First-principles data

HSE06 predicts that Hg2Zn2SSeTe2 (space group Fmm2, #42) has a harmonic average of the effective mass of holes over crystal directions of 0.152 m_e and a formation energy referenced to the I-42m phases of Hg4SSeTe2 and Zn4SSeTe2 of 10.82 meV/atom.